Computed values

AM05 run on Ag3NaK2C6N6 in P-31m, neutral native potassium interstitial (K(i)), 54-atom cell, from the pure elements (remark: doubtful: it includes the strain energy of another functional's geometry) finished: E_f = -1.16 eV